DFT results

InAg [Pmma] was studied in r²SCAN, where its volume equals 20.4 Å³ per atom.
strontium orthosilicate (Sr2SiO4) [I4/mmm] was studied in HSE, where its volume equals 12.0 Å³ per atom.